First-principles data

Calculations on Zn and Mo co-doped wurtzite GaN (25% and 8.33% of cation sites, respectively) (zero stress, one Ga32Zn12Mo4N48 special quasirandom structure (SQS)) with r2SCAN+rVV10 (remark: an electronic state is unsure) yield a mean u parameter of 0.3758.